DFT results

crystal  space group  case  measured  functional  remark  result
Ca3Sb2  Ia-3  -  -  Boltzmann equation in r2SCAN  -  share of the lattice thermal conductivity that is tunnelling between modes at 300 K by the Boltzmann equation in r2SCAN 9.71 %; ratio of the best direction's lattice thermal conductivity to the worst's at 300 K by the Boltzmann equation in r2SCAN 1.00; lattice thermal conductivity in its worst direction at 300 K by the Boltzmann equation in r2SCAN 2.34 W/(m K); mean width of the phonons, as a share of their frequency, at 300 K by the Boltzmann equation in r2SCAN 1.15 %; mean lattice thermal conductivity at 300 K by the Boltzmann equation in r2SCAN 2.34 W/(m K); mean lattice thermal conductivity in r2SCAN at 300 K in grains of 20 nm 0.823 W/(m K)
Ca$_3$UO$_6$  #14  (011) surface  -  r²SCAN  -  surface energy 1.09 J/m²
BaSr$_3$Bi$_2$O  #107  (001) surface  -  r2SCAN+rVV10  -  surface energy 0.47 J/m²
Sc$_3$InS$_6$  #146  -  -  derived from AMSET without the carriers' screening of phonons (r2SCAN's bands fitted to HSE06's, with spin-orbit coupling), and from the phonons' Boltzmann equation (r2SCAN)  -  peak figure of merit with holes at 900 K for the lattice scaled from 300 K 0.413
BeB2C2  Pmmn  -  -  r²SCAN  -  lattice thermal conductivity in its best direction at 300 K by the Boltzmann equation in r2SCAN 164.20 W/(m K)
LiGaMo$_2$O$_8$  #2  temperature: 300  -  Boltzmann equation in PET-MAD, on a structure that the potential relaxed and DFT didn't  -  mean lattice thermal conductivity at 300 K by the Boltzmann equation in a learned potential 1.71 W/(m K); lattice thermal conductivity in its best direction at 300 K by the Boltzmann equation in a learned potential 1.83 W/(m K); lattice thermal conductivity in its worst direction at 300 K by the Boltzmann equation in a learned potential 1.57 W/(m K); ratio of the best direction's lattice thermal conductivity to the worst's at 300 K by the Boltzmann equation in a learned potential 1.17; mean lattice thermal conductivity with one isotope of each element at 300 K by the Boltzmann equation in a learned potential 1.72 W/(m K); mean width of the phonons, as a share of their frequency, at 300 K by the Boltzmann equation in a learned potential 4.30 %
diamond-cubic Ge  Fd-3m  -  shear modulus = 52 GPa (300 K), Young's modulus = 128 GPa  r²SCAN  -  shear modulus 55 GPa; Young's modulus 132 GPa
Ca$_3$YPd$_4$  #123  -  -  r²SCAN  -  bulk modulus 65 GPa
2H-CuAlO$_2$  #194  -  -  r²SCAN  -  Debye mean of the sound speeds 4.49 km/s; highest sound speed in any direction 10.79 km/s; lowest sound speed in any direction 2.86 km/s; acoustic impedance of a polycrystal 39.7 MRayl; least lattice thermal conductivity at 300 K by Cahill's model 1.45 W/(m K)
K4MnO4  P-1  -  -  HSE06, on the structure from r2SCAN  -  electronic permittivity 2.80
famatinite (Cu$_3$SbS$_4$)  -  -  -  r²SCAN  -  bulk modulus 77 GPa
α-Sr$_2$VO$_4$  #139  -  -  r²SCAN  -  width of the clear window above the lowest plasmon 1.07 eV; width of the hyperbolic range of photon energy 0.86 eV; chroma C* 8; lightness L* 47; redness a* -8; yellowness b* 0.0
K$_3$PS$_4$  #62  -  -  r²SCAN  -  lattice thermal conductivity in its best direction at 300 K by the Boltzmann equation in r2SCAN 0.60 W/(m K)
Ca$_2$TiWO$_6$  #14  -  -  derived from displacements and Berry phases for the dielectric response (r2SCAN+U+rVV10)  -  lowest polar vibration 117 cm⁻¹
CsCuAu$_2$S$_2$  #12  -  -  r2SCAN+rVV10  -  theoretical band gap 1.45 eV
SrZn3O4  Cm  (11-1) surface  -  r²SCAN  may be polar  surface energy 0.91 J/m²